Calculated properties

tetragonal ThAsS in P4/nmm, (100) surface plane, 6.0 Å film; TM (remark: doubtful: it includes the strain energy of another functional's geometry); surface energy per unit area: 1.2 J/m2
rhombohedral Sn2Ge3Se2Te3 in R3m, (11-20) surface plane, 4.2 Å film; rMS-RPBEl (remark: doubtful: it includes the strain energy of another functional's geometry); surface energy per unit area: 0.1 J/m2
Sr2Cu2CoO2Se2 in I4/mmm, (100) surface, 3.9 Å film; PBEsol; surface energy per unit area: 0.8 J/m2
orthorhombic Fe4Co in Fmmm, (010) surface plane, 5.9 Å film; SevenNet-l3i5 (machine-learned potential); surface energy per unit area: 2.6 J/m2
monoclinic TiTa2W4 in C2/m, (001) surface plane, 21.3 Å film; PET-MAD-S 1.6 (machine-learned potential); surface energy per unit area: 3.8 J/m2
tetragonal PdCuSn in I4/mmm, (001) surface plane, 13.5 Å film; optB86b-vdW (remark: doubtful: it includes the strain energy of another functional's geometry); surface energy per unit area: 1.0 J/m2
tetragonal Cd3Zn2SeTe4 in I-4m2, (100) surface plane, 8.8 Å film; MACE-MPA-0 (machine-learned potential); surface energy per unit area: 0.2 J/m2
Nb2Mn3Al in P63/mmc, (10-10) surface, 12.5 Å film; PBEsol; surface energy per unit area: 3.1 J/m2
hexagonal Nb3Se4 in P63/m, (0001) surface plane, 5.1 Å film; r²SCAN; surface energy per unit area: 0.9 J/m2
BaPb3 in R-3m, (0001) surface, 22.6 Å film; r²SCAN; surface energy per unit area: 0.4 J/m2
tetragonal TaRh in P4/mmm, (101) surface plane, 18.2 Å film; r2SCAN+SOC; surface energy per unit area: 2.4 J/m2
tetragonal Rb2TeAt6 in I4/m, (101) surface plane, 20.2 Å film; r²SCAN; surface energy per unit area: 0.1 J/m2
SrMnRhGe2 in I-4m2, (100) surface, 6.2 Å film; PBEsol; surface energy per unit area: 1.4 J/m2
ZrInSeS in R3m, (11-20) surface, 5.4 Å film; LDA (remark: doubtful: it includes the strain energy of another functional's geometry); surface energy per unit area: 0.8 J/m2
IrPdSi2 in P21/m, (010) surface, 5.3 Å film; mBEEF; surface energy per unit area: 1.9 J/m2
HfTiSi in P4/nmm, (101) surface, 9.9 Å film; AM05 (remark: doubtful: it includes the strain energy of another functional's geometry); surface energy per unit area: 2.9 J/m2